Compound  Space group  System  Method  Remark  Result
HfSrB₂C₂  #164  -  DFT-PBEsol  without LO-TO splitting  top optical phonon 870 cm⁻¹
ZrMg₆O₈  #225  S dopant on an O site (5-fold site), 1 in every 32 substituted  DFT-PBEsol  -  calculated widest gap near the Fermi level 3.373 eV; calculated gap between filled and empty levels 3.373 eV
ZrSc₁₂Mg₃  #123  La dopant on a Sc site (site 2 of 5), 1 in every 24 substituted  DFT (r2SCAN)  -  density of states within about 0.4 eV of the Fermi level 1.439 states/eV per atom
Ni2Cu13  P-1  neutral C interstitial, 30-atom cell  DFT (r2SCAN)  -  density of states within about 0.4 eV of the Fermi level 0.392 states/eV per atom